Calculated properties

- GaBN2 in Aem2, at 4 GPa: LDA calculated direct gap E_g,dir 3.205 eV
- Y2H2FBr3 in #156, fixed Sc2H2FBr3 cell: HSE06+D3 calculated direct gap E_g,dir 4.672 eV